Relaxed structures from a DFT study of the reaction Ti(NMe2)3* → Ti(NMe2)2* + NMe2* (further dissociation; following Ti(NMe2)4 → Ti(NMe2)3* + NMe2*; the grafted Ti is bonded to three O of the surface) on bare anatase TiO2(101)

They can include metastable forms, forms that only their symmetry keeps from distorting, and reference structures, such as a clean host or a free molecule. Many lattices were held, and may come from another functional. Learned potentials proposed many of the starting structures, and made any amorphous part.

A slab (8 C, 24 H, 4 N, 96 O and 49 Ti atoms), relaxed in r2SCAN+rVV10 with the first 36 atoms held:
181
Lattice="11.3252 0 0 0 10.2475 0 0 0 30" pbc="T T F"
O 3.773 1.525 6
O 7.548 1.525 6
O 11.323 1.525 6
O 1.885 6.649 6
O 5.661 6.649 6
O 9.436 6.649 6
O 1.886 3.627 6.66
O 5.661 3.627 6.66
O 9.436 3.627 6.66
O 3.773 8.751 6.66
O 7.548 8.751 6.66
O 11.323 8.751 6.66
Ti 3.774 3.12 6.878
Ti 7.549 3.12 6.878
Ti 11.324 3.12 6.878
Ti 1.886 8.243 6.878
Ti 5.661 8.243 6.878
Ti 9.436 8.243 6.878
Ti 3.773 0.345 7.408
Ti 7.548 0.345 7.408
Ti 11.323 0.345 7.408
O 3.773 5.083 7.402
O 7.548 5.083 7.402
O 11.323 5.083 7.402
Ti 1.885 5.469 7.408
Ti 5.66 5.469 7.408
Ti 9.435 5.469 7.408
O 1.886 10.207 7.402
O 5.661 10.207 7.402
O 9.436 10.207 7.402
O 3.773 2.171 8.378
O 7.549 2.171 8.378
O 11.324 2.171 8.378
O 1.886 7.295 8.378
O 5.661 7.295 8.378
O 9.436 7.295 8.378
O 5.66 5.044 9.449
O 7.549 10.164 9.448
O 1.887 5.043 9.454
O 9.435 5.041 9.452
O 0.001 10.161 9.463
O 3.774 10.159 9.462
Ti 3.773 1.646 10.312
Ti 0.001 1.652 10.311
Ti 7.544 1.677 10.318
Ti 1.888 6.795 10.305
Ti 5.659 6.802 10.317
Ti 9.439 6.798 10.306
O 1.886 2.067 10.371
O 5.659 2.071 10.368
O 9.436 2.067 10.367
O -0.001 7.195 10.376
O 3.771 7.194 10.374
O 7.552 7.195 10.367
O 3.772 3.565 10.943
O 7.548 3.564 10.938
O 11.324 3.566 10.93
O 5.663 8.688 10.947
O 9.438 8.689 10.946
Ti 1.886 3.933 11.001
Ti 5.651 3.949 10.985
Ti 9.442 3.933 10.992
O 1.885 8.687 10.954
Ti 0.002 9.064 11.039
Ti 3.771 9.064 11.045
Ti 7.551 9.076 10.986
O 3.769 0.615 11.846
O 7.545 0.614 11.839
O 1.887 5.739 11.843
O 5.657 5.747 11.841
O 9.444 5.738 11.839
O 11.322 0.623 11.851
O 1.863 3.541 12.968
O 9.45 3.534 12.964
O 5.665 3.56 12.95
O 0.002 8.669 12.995
O 3.773 8.663 12.993
O 7.552 8.667 12.956
Ti 3.773 0.159 13.801
Ti 7.538 0.218 13.799
Ti 11.323 0.192 13.8
Ti 9.443 5.349 13.751
Ti 1.892 5.359 13.756
Ti 5.656 5.355 13.791
O 1.882 0.6 13.87
O 5.658 0.581 13.861
O 9.434 0.605 13.858
O 0 5.727 13.885
O 3.773 5.726 13.877
O 7.551 5.728 13.852
O 3.779 2.098 14.377
O 7.535 2.088 14.404
O 5.663 7.217 14.439
O 11.323 2.082 14.52
Ti 1.902 2.456 14.507
Ti 5.641 2.486 14.456
Ti 9.433 2.458 14.511
O 1.887 7.21 14.47
O 9.435 7.209 14.454
Ti 7.551 7.616 14.472
Ti 0 7.584 14.603
Ti 3.772 7.578 14.649
O 1.919 4.272 15.326
O 5.654 4.255 15.344
O 9.423 4.265 15.314
O 7.555 9.381 15.348
O 3.756 9.403 15.373
O 11.305 9.42 15.358
O 5.628 2.015 16.402
O 7.508 7.161 16.429
O 2.053 2.07 16.473
O 9.286 2.064 16.485
O 0.01 7.224 16.508
O 3.807 7.165 16.522
Ti 1.861 4.007 17.221
Ti 9.498 3.986 17.219
O 0.008 4.48 17.181
Ti 5.642 3.886 17.33
Ti 11.318 8.895 17.309
O 7.563 4.223 17.388
Ti 3.793 8.831 17.37
Ti 7.494 8.934 17.363
O 5.658 9.357 17.397
O 1.879 9.454 17.408
O 9.417 9.471 17.406
O 3.761 4.255 17.467
Ti 5.638 1.106 17.913
Ti 7.548 6.175 17.918
Ti 2.064 1.01 17.966
Ti 9.267 1.021 17.994
O 9.386 5.743 18.078
O 3.821 0.609 18.248
O 7.484 0.58 18.222
O 11.313 0.653 18.213
O 5.702 5.661 18.191
O 1.874 5.702 18.259
Ti 0.023 6.148 18.377
Ti 3.808 6.077 18.495
O 1.416 2.836 18.691
O 9.921 2.867 18.717
O 5.682 2.689 18.78
O 7.555 7.804 18.796
O 3.721 7.901 18.898
O 11.275 7.948 18.85
Ti 0.018 1.893 19.562
N 11.108 5.504 20.208
H 10.247 9.2 20.245
N 1.693 0.96 20.305
N 9.602 0.972 20.273
N 3.933 5.594 20.34
H 0.965 9.215 20.295
H 5.55 4.248 20.359
H 9.491 6.838 20.402
H 2.938 2.672 20.457
H 8.48 2.754 20.51
H 1.461 4.304 20.525
H 2.682 9.378 20.664
H 8.555 9.432 20.701
H 7.581 1.262 20.844
H 2.253 6.797 20.774
C 1.695 9.834 20.813
C 9.567 9.851 20.794
H 3.719 1.142 20.89
C 2.78 1.708 20.944
C 8.557 1.756 20.942
H 9.148 5.183 20.945
C 9.924 5.969 20.901
C 0.487 4.524 20.958
C 5.001 4.905 21.031
H 11.221 3.557 21.063
C 3.148 6.399 21.258
H 5.702 5.626 21.487
H 3.739 7.248 21.636
H 4.596 4.288 21.849
H 10.164 6.254 21.937
H 1.472 9.819 21.891
H 9.844 9.832 21.859
H 8.777 1.85 22.015
H 2.555 1.88 22.007
H 0.621 4.825 22.009
H 2.834 5.796 22.122

A slab (8 C, 24 H, 4 N, 96 O and 49 Ti atoms), relaxed in r2SCAN+rVV10 with the first 36 atoms held:
181
Lattice="11.3252 0 0 0 10.2475 0 0 0 30" pbc="T T F"
O 3.773 1.525 6
O 7.548 1.525 6
O 11.323 1.525 6
O 1.886 6.649 6
O 5.661 6.649 6
O 9.436 6.649 6
O 1.886 3.627 6.66
O 5.661 3.627 6.66
O 9.436 3.627 6.66
O 3.773 8.751 6.66
O 7.548 8.751 6.66
O 11.323 8.751 6.66
Ti 3.774 3.12 6.878
Ti 7.549 3.12 6.878
Ti 11.324 3.12 6.878
Ti 1.886 8.243 6.878
Ti 5.661 8.243 6.878
Ti 9.436 8.243 6.878
Ti 3.773 0.345 7.408
Ti 7.548 0.345 7.408
Ti 11.323 0.345 7.408
O 3.773 5.083 7.402
O 7.548 5.083 7.402
O 11.324 5.083 7.402
Ti 1.885 5.469 7.408
Ti 5.66 5.469 7.408
Ti 9.435 5.469 7.408
O 1.886 10.207 7.402
O 5.661 10.207 7.402
O 9.436 10.207 7.402
O 3.774 2.171 8.378
O 7.549 2.171 8.378
O 11.324 2.171 8.378
O 1.886 7.295 8.378
O 5.661 7.295 8.378
O 9.436 7.295 8.378
O 5.661 5.043 9.449
O 1.885 5.039 9.46
O 9.437 5.038 9.458
O 0.003 10.167 9.453
O 3.774 10.161 9.463
O 7.548 10.168 9.451
Ti 3.772 1.655 10.302
Ti 7.549 1.677 10.318
Ti 11.324 1.685 10.304
Ti 1.889 6.783 10.316
Ti 5.666 6.8 10.317
Ti 9.436 6.767 10.309
O 1.887 2.066 10.378
O 5.657 2.068 10.373
O 9.438 2.069 10.374
O 0 7.194 10.368
O 3.774 7.194 10.372
O 7.552 7.195 10.369
O 0.002 3.563 10.946
O 3.772 3.566 10.941
O 7.546 3.565 10.942
O 1.887 8.686 10.947
O 5.663 8.688 10.945
O 9.439 8.691 10.943
Ti 1.893 3.944 11.023
Ti 9.435 3.935 11.048
Ti 5.654 3.95 10.989
Ti 3.771 9.049 11.032
Ti 7.558 9.073 10.988
Ti 11.32 9.06 10.982
O 3.766 0.614 11.848
O 7.555 0.621 11.844
O 11.314 0.622 11.844
O 1.896 5.742 11.85
O 5.654 5.745 11.84
O 9.441 5.74 11.841
O 5.659 3.552 12.95
O 1.882 3.542 12.985
O 9.44 3.539 12.984
O 0.019 8.676 12.96
O 3.78 8.659 13
O 7.543 8.677 12.952
Ti 11.319 0.257 13.744
Ti 3.764 0.185 13.751
Ti 7.548 0.221 13.797
Ti 1.894 5.306 13.804
Ti 5.673 5.345 13.797
Ti 9.434 5.276 13.793
O 7.552 5.714 13.845
O 1.883 0.595 13.873
O 5.65 0.582 13.872
O 9.439 0.578 13.905
O 0.005 5.712 13.856
O 3.775 5.718 13.884
O 3.771 2.094 14.415
O 7.545 2.087 14.414
O 11.324 2.087 14.45
O 9.444 7.224 14.37
Ti 11.315 7.574 14.445
Ti 5.646 2.479 14.462
O 1.884 7.194 14.479
O 5.67 7.203 14.458
Ti 7.568 7.603 14.46
Ti 1.899 2.464 14.567
Ti 3.766 7.539 14.622
Ti 9.427 2.445 14.659
O 5.663 4.257 15.336
O 0.016 9.39 15.349
O 7.538 9.373 15.347
O 1.901 4.266 15.366
O 9.432 4.279 15.362
O 3.713 9.401 15.369
O 5.675 2.05 16.389
O 7.66 7.144 16.389
O 11.235 7.154 16.423
O 1.902 2.041 16.477
O 9.417 2.046 16.504
O 3.81 7.185 16.529
Ti 3.813 8.952 17.208
Ti 11.247 9.089 17.198
Ti 5.699 3.889 17.328
O 0.003 4.283 17.33
Ti 7.525 8.985 17.337
Ti 1.894 3.833 17.353
Ti 9.443 3.752 17.366
O 7.583 4.221 17.401
O 3.762 4.262 17.442
O 5.635 9.3 17.425
O 1.87 9.277 17.537
O 9.433 9.333 17.496
Ti 5.647 1.105 17.886
Ti 11.281 6.143 17.876
Ti 7.592 6.201 17.884
O 3.785 0.607 17.984
O 5.725 5.737 17.982
O 0.018 0.562 18.087
O 7.481 0.563 18.052
Ti 1.912 1.068 18.109
O 1.844 5.693 18.232
O 9.474 5.721 18.222
Ti 3.776 6.017 18.332
Ti 9.405 0.992 18.409
O 1.836 2.726 18.838
O 5.661 2.693 18.767
O 7.493 7.79 18.764
O 0.175 7.853 18.833
O 9.489 2.759 18.88
O 3.543 7.945 18.946
Ti 1.846 8.434 19.52
H 9.477 8.657 19.934
N 2.101 0.118 20.141
N 4.124 5.509 20.136
N 9.25 0.484 20.252
H 5.644 6.952 20.349
H 4.197 10.028 20.315
H 2.59 4.097 20.401
H 0.069 0.53 20.576
H 3.665 1.435 20.687
H 6.145 5.276 20.679
C 9.213 9.36 20.721
C 3.406 0.373 20.778
H 4.214 3.528 20.82
C 3.538 4.396 20.846
C 5.318 6.003 20.782
H 10.949 6.79 20.926
C 1.055 0.648 21.026
H 8.985 2.425 21.001
H 8.208 9.097 21.087
H 1.216 1.723 21.187
N 1.564 7.546 21.176
C 8.924 1.39 21.332
C 0.441 6.768 21.649
H 9.916 9.229 21.56
H 7.906 1.195 21.707
H 3.534 8.042 21.737
H 3.366 0.123 21.845
H 0.739 5.721 21.819
H 3.372 4.656 21.903
H 5.148 6.15 21.859
H 1.076 0.14 22
H 9.612 1.24 22.181
C 2.624 7.611 22.163
H 2.875 6.608 22.532
H 0.059 7.159 22.604
H 2.324 8.218 23.031
